Compound; System; Theory; Remark; Bond length d(C-H) [Å]; Height along the surface normal, measured from the adsorbate-free slab's topmost heavy atom [Å]
(101) face of alpha-cristobalite SiO2 with 2.4 O-bound trimethylsilyl groups and 2.4 OH groups per square nanometre; "C atom (bonded to 2 H, C and Al; C-C 1.53 Å, C-Al 1.98 Å) of intact adsorbed AlEt3, coverage 0.61 per nm²"; r²SCAN+rVV10; one of several forms of this termination; 1.10; -1.5